Formula, Symmetry, Theory, ρλ along the worst axis [×10⁻¹⁶ Ω m²]
CaScSe2, P4/nmm, r²SCAN, 231